Crystal  Symmetry  System  Functional  Remark  Result
gaseous V(SH)2  -  name: bis(sulfanyl)vanadium  B2GP-PLYP-D3(BJ)//ωB97X-D3(BJ)  not checked against measurements  vertical ionization energy 8.75 eV; vertical electron affinity 1.55 eV; adiabatic electron affinity 1.62 eV; anion vertical detachment energy 1.69 eV
amorphous 1:3:6 indium-gallium-zinc oxide  -  O atom (bonded to 1 In, 1 Ga and 1 Zn; 3.08 Å from the defect) at interstitial H (charge +1; as a hydroxyl; nearest metals Ga at 2.4 Å, In at 2.6 Å, In at 2.6 Å, Zn at 2.7 Å and Zn at 2.9 Å)  LAK on r2SCAN geometries  such values missed their lab check; a learned potential made the glass  quadrupole coupling C_Q of ¹⁷O 4.71 MHz
Mo (molybdenum)  No. 229  substitutional Si (Mo site) at the mixed-character 1/2⟨111⟩ dislocation with 71° between line and Burgers vector, b = 1/2⟨111⟩, line direction ⟨111⟩, slip plane (110), defect spacing of 8.1 Å along the line  DFT-PBEsol  the same calculation in r2SCAN missed its lab check in other metals  binding energy to the dislocation (positive if they attract) 1.03 eV
SiBrN(CH₃)₂ on Si-terminated tetragonal MoSi₂(112)  -  -  r2SCAN+rVV10//rev-vdW-DF2  the same calculation in rev-vdW-DF2 missed its lab check  formation energy (against CH4(g), NH3(g), SiH4(g), HBr(g) and H2(g)) -0.45 eV
β-Si₃N₄(0001) with 6.0 × 10^14 cm⁻² NH₂ and 6.0 × 10^14 cm⁻² NH  -  etch step (*N)2(*NH)Si(NH2) + H2O(g) → (*N)2Si(NH2)(OH)···*NH2 (H2O adding across the Si-N back bond (to *NH)), periodic surface cell, 1.50 nm² in area  r2SCAN+rVV10  not checked against measurements  adsorption energy before reaction (negative if bound) -0.45 eV; reaction energy (from the separated reactants to the product) 0.90 eV
the reaction cyclo[C(CH(CH2)(CH3))CHCHC(CH3)CHCH]* → cyclo[C(C(CH2)(CH3))CHCHC(CH3)CHCH]* + H* on Ru(10-15)  -  -  harmonic transition-state theory on optB88-vdW//rev-vdW-DF2  the same calculation in rev-vdW-DF2 missed its lab check on barriers  log10 of the forward rate constant in s⁻¹ (200 °C) 9.2; log10 of the forward rate constant in s⁻¹ (300 °C) 9.8; log10 of the forward rate constant in s⁻¹ (400 °C) 10.3; log10 of the backward rate constant in s⁻¹ (300 °C, per site at unit coverages) 3.4
N_Al in Al₃Ta(110) (Al termination, depth 5.3 Å)  -  N moves off-site on relaxation  RPBE on rescaled rev-vdW-DF2 geometries  the same calculation in rev-vdW-DF2 missed its lab check on pure metals  substitution energy (N taken from gaseous NH3 minus 3/2 H2, Al returned to solid Al) 2.75 eV
the reaction Cu(hfac)(vtms)* → Cu(vtms)* + hfac* on Al-terminated θ-CuAl2(001) precovered with 21.9 Cu per nm²  -  1.83 nm² cell, hfac: hexafluoroacetylacetonate, vtms: vinyltrimethylsilane, SiC5H12  RPBE//rev-vdW-DF2  the saddle has no imaginary mode on a rigid slab; the surface itself rearranges; counts from the reactant's rearranged layer; the layer is metastable; the top lies below the separated reactants or products  energy of the transition state relative to the gas-phase reactant 0.19 eV
RuAl(110) with 1.0 chlorine atoms per square nanometre on the terrace  -  etch step *AlCl + *Cl → AlCl2(g) (the Al is an adatom, and takes Cl from the terrace), periodic surface cell, 1.00 nm² in area  rev-vdW-DF2//r2SCAN+rVV10  not checked against measurements; a higher saddle may lie on the way; its electronic state is in doubt; r2SCAN+rVV10's magnetism here may be an artefact  activation barrier 0.48 eV; reverse barrier (from the adsorbed products) 0.20 eV
gaseous THF  -  name: tetrahydrofuran  binary-encounter-Bethe (BEB) theory on Hartree-Fock orbitals with an ωB97M-V threshold  not checked against measurements  electron-impact ionization rate coefficient (Maxwellian electrons, kT = 2 eV) 1.9e-16 m³/s; electron-impact ionization rate coefficient (Maxwellian electrons, kT = 3 eV) 1.6e-15 m³/s; electron-impact ionization rate coefficient (Maxwellian electrons, kT = 5 eV) 1.2e-14 m³/s; electron-impact ionization rate coefficient (Maxwellian electrons, kT = 10 eV) 6.9e-14 m³/s
near-interface Si dangling bond with one Si–Si and two Si–O back bonds in a stack of SiO₂ on Si₀.₇₅Ge₀.₂₅(110) coherently strained to Si  -  1.4 Å into the amorphous SiO2 from interface 1, total charge 0, reaction: Si-H → bare Si + H in a nearby bond  HISS  one path at one site in one model; the bonds that change differ from those named; the same calculation in HSE06 missed its lab check  reaction energy (final less initial state) 2.65 eV
amorphous InGaZnO4  -  Zn atom (bonded to 5 O; 3.69 Å from the defect) at an O vacancy holding two H (charge +2; as one H on metal and a hydroxyl; the missing O was bonded to 3 In and 1 Ga; nearest metals In at 2.1 Å, In at 2.2 Å, Ga at 2.3 Å, In at 2.4 Å and Ga at 3.4 Å)  HSE06 on r2SCAN geometries  such values missed their lab check; a learned potential made the glass  quadrupole coupling C_Q of ⁶⁷Zn -23.4 MHz
Ti(HI)NI₃* → TiNI₃* + HI* on N/Ti-terminated TiN(100)  -  -  harmonic transition-state theory on r2SCAN+rVV10//rev-vdW-DF2  the same calculation in rev-vdW-DF2 missed its lab check on barriers; no saddle was found on the path  log10 of the forward rate constant in s⁻¹ (200 °C) 11.5; log10 of the forward rate constant in s⁻¹ (300 °C) 11.8; log10 of the forward rate constant in s⁻¹ (400 °C) 12.1; log10 of the backward rate constant in s⁻¹ (300 °C, per site at unit coverages) 10.9
anatase titanium dioxide  -  Fe replacing Ti (Fe_Ti), charge -2, spin 2, about D2d symmetry, nucleus: Ti with 6 O at 1.87 to 2.02 Å, 3.02 Å from the atom with the most spin, mean of 4 alike  r2SCAN on HSE06 geometries  not checked against measurements  quadrupole coupling eQVzz/h of ⁴⁷Ti 2.59 MHz
bare Si₀.₅Ge₀.₅(100) slab whose surface dimers are buckled with p(2×2) periodicity  -  SiH3Cl adsorbed, 1.22 nm² of surface per supercell  transition-state theory on r2SCAN+rVV10  not checked against measurements; one random arrangement of the alloy  Arrhenius activation energy of molecular desorption (250 °C) 0.36 eV; log10 of the prefactor of molecular desorption in s⁻¹ (250 °C) 15.2; log10 of the rate constant of molecular desorption in s⁻¹ (150 °C) 10.8; log10 of the rate constant of molecular desorption in s⁻¹ (250 °C) 11.7; log10 of the rate constant of molecular desorption in s⁻¹ (350 °C) 12.2; log10 of the rate constant of molecular desorption in s⁻¹ (450 °C) 12.6
P at the coincidence interface of Rh(111) with Ti-terminated TiN(111)  -  one solute atom per 1.00 nm², matched at 16:13 surface cells, rotated by 13.9°, TiN strained by -0.4% and -0.4%  DFT-PBEsol  the same calculation in r2SCAN missed its lab check; an idealized interface, with no sites tried inside the TiN; the conductor would break within itself first  Rice-Wang change in the work of separation per solute atom (negative if embrittling) (solute on the Rh fracture surface) -1.05 eV
4H-silicon carbide  -  O in an interstitial position (Oᵢ), net spin moment: 1 μB for charge +1, 0 μB for charge 0, metastable defect configuration for charge 0  DD-r2SCAN  such values missed their lab check  vertical emission energy if radiative (electron capture at charge +1) 1.32 eV; vertical photoionization energy (hole release from charge +1) 2.18 eV
process H₂O + GeH(GeH₃)₃ → H₂ + Ge(OH)(GeH₃)₃ in the aqueous phase  -  un-ionized molecules at 1 M in pure water, without explicit solvation  DLPNO-CCSD(T)/CBS//B3LYP-D4 plus ωB97M-V/SMD solvation  checked against only a few measurements  Gibbs energy of reaction at 25 °C 12.6 kJ/mol
perovskite SrTiO3 with 1 Zn for Ti and 1 O vacancy in 8 formula units  -  lowest arrangement found, stress-free, space group P1, pseudocubic axes a ≤ b ≤ c, single domain at 0 K and fixed strain  r2SCAN+rVV10 with PBEsol's Born charges and ε∞  this method missed its lab check; a very soft mode makes the permittivity uncertain along one axis; functionals disagree over twofold along one direction; the cell is polar, so this may be a frozen ferroelectric's response; its symmetry isn't settled; omits the quantum motion that keeps real SrTiO3 non-polar  lowest principal static permittivity 181; middle principal static permittivity 202; highest principal static permittivity 830
neutral Ge atom interacting with a neutral Ta atom in vacuum  -  screened-to-unscreened ratio of the internuclear potential, for the lowest state found  scalar-relativistic r2SCAN  not checked against measurements; lacks spin-orbit coupling, which matters here  screening function (1.6 Å apart) 0.000470; screening function (1.8 Å apart) 9.67e-05; screening function (2 Å apart) -8.74e-05; screening function (2.2 Å apart) -0.000178
an isolated pair of neutral Si and Cu atoms  -  lowest electronic state found, the interaction energy over the bare nuclei's repulsion  scalar-relativistic r2SCAN  not checked against measurements  screening function (0.5 Å apart) 0.0675; screening function (0.6 Å apart) 0.0470; screening function (0.7 Å apart) 0.0322; screening function (0.8 Å apart) 0.0210; screening function (0.9 Å apart) 0.0138; screening function (1 Å apart) 0.00916
the gas-phase reaction Al(CH3CH(CH2)CH3)2(Me-amd) → Al(CH3CH(CH2)CH2)(Me-amd) + CH3CH(CH3)CH3  -  Me-amd: N,N'-dimethylacetamidinate  r2SCAN-D4//PBE0-D3(BJ)  the same calculation in ωB97M-V missed its lab check on main-group barriers  activation enthalpy at 298 K (one step) 222.2 kJ/mol
FeSi-type rhodium silicide  -  -  DFT-PBEsol  not checked against measurements  electron-phonon coupling constant λ 0.114; transport electron-phonon coupling constant λ_tr 0.115; logarithmic average phonon energy ω_log 23.9 meV
amorphous 4:1:1 indium-gallium-zinc oxide  -  In atom (neighbours O at 2.05, 2.09 and 2.14 Å; nearest metal Zn at 3.14 Å; 1.86 Å from the defect) with the most spin in its sphere at an O vacancy holding one H (charge 0; as H on metal; the missing O was bonded to 1 In and 2 Ga; nearest metals In at 1.9 Å, Zn at 2.0 Å, In at 2.4 Å, In at 2.5 Å and Ga at 3.4 Å)  DFT-r2SCAN  a learned potential made the glass; the structure isn't a minimum in HSE06; this form is never the stable one in HSE06  net s spin on the atom (in its PAW sphere) 0.113 electrons; net p spin on the atom (in its PAW sphere) 0.093 electrons; net d spin on the atom (in its PAW sphere) -0.001 electrons